{"compound": "monoclinic F3H2NZn2", "space_group": "P21/m", "method": "a symmetry test for piezoelectricity", "highest thin-film figure of merit for energy harvesting (e31,f²/ε) [GPa]": 0.0, "hydrostatic charge constant (d_h) [pC/N]": 0.0, "largest shear component of the piezoelectric tensor d_ij [pC/N]": 0.0, "highest piezoelectric coupling k² for thickness-shear vibration [%]": 0.0}
{"compound": "orthorhombic ClFHRb", "space_group": "Pmn21", "method": "r2SCAN", "formation energy per atom [eV atom⁻¹]": -1.94}
{"compound": "monoclinic C2SY2", "space_group": "C2/m", "method": "PBEsol with the coupling to phonons", "Sommerfeld coefficient [mJ/(mol K²)]": 4.52}
{"compound": "trigonal InO3Ti", "space_group": "P-31m", "method": "HSE06", "calculated energy band gap [eV]": 3.30}
{"compound": "hexagonal Mn3S2Se", "space_group": "P63/mmc", "method": "r2SCAN+rVV10", "maximum local magnetic moment [μB]": 4.30, "μ_0M [T]": 0.00, "lowest energy among non-FM spin configurations, referenced to FM [meV per magnetic atom]": -144}
{"compound": "La2ZnO4", "space_group": "I4/mmm", "method": "r2SCAN+rVV10", "net spin moment [μ_B/atom]": 0.00}
{"compound": "rhombohedral Al3Ca2Si", "space_group": "R-3m", "system": "wavelength: 633, thickness: 10", "method": "PBEsol, for the best-conducting or the mean polarisation", "first plasmon energy E_p (best-conducting or mean polarisation) [eV]": 13.44}
{"compound": "cubic F6NaRb2Tl", "space_group": "Fm-3m", "method": "the Bethe-Salpeter equation (on r2SCAN's bands)", "E_b^BSE (lowest singlet exciton) [eV]": 1.917, "energy separation from S_1 to the first bright excitonic state [meV]": 388, "total oscillator strength density of the lowest-lying bright exciton [per nm³]": 2.29, "oscillator strength of the first bright exciton along its strongest polarization direction [per nm³]": 2.3, "energy of the lowest singlet exciton relative to the lowest triplet [meV]": 1225.2}
{"compound": "LiPdAgH3", "space_group": "P3m1", "method": "r2SCAN", "mass per unit volume [g/cc]": 6.82, "decomposition energy (negative if stable) [meV/atom]": 164, "cohesive energy of the solid [eV atom⁻¹]": 2.69, "DOS(E_F) [per eV per atom]": 0.10}
{"compound": "MgAg5Zn4", "space_group": "C2/m", "method": "r2SCAN", "solar absorptance α_s (flat surface) [%]": 23, "quasi-static Q_LSPR (−ε_1/ε_2) at 633 nm": 0.99, "reflectance (633 nm) [%]": 75, "visible light transmittance of a film 10 nm thick [%]": 20, "absolute reflectance anisotropy between polarizations at 633 nm [points]": 5, "ratio of the second-largest to the largest principal plasma energy": 0.98}
{"compound": "orthorhombic ordered Sc0.5Ga0.5N", "space_group": "Pmc21", "method": "HSE06", "calculated energy band gap [eV]": 3.67}
{"compound": "NbSbS2", "space_group": "P-6m2", "method": "LDA", "formation energy per atom [eV atom⁻¹]": -0.91}
{"compound": "CsPCl6", "space_group": "C2/c", "method": "r2SCAN+rVV10", "formation energy per atom [eV atom⁻¹]": -1.22}
{"compound": "MoSe3", "space_group": "P21/m", "method": "HSE06", "calculated energy band gap [eV]": 0.00}
{"compound": "orthorhombic BiBr4ITl2", "space_group": "Pnma", "method": "r2SCAN+rVV10", "remark": "without LO-TO splitting", "top zone-centre optical mode [cm⁻¹]": 157}
{"compound": "rhombohedral H4HfMg", "space_group": "R-3m", "method": "r2SCAN", "mass per unit volume [g/cc]": 6.65, "decomposition energy (negative if stable) [meV/atom]": -1, "cohesive energy of the solid [eV atom⁻¹]": 3.30, "DOS(E_F) [per eV per atom]": 0.11}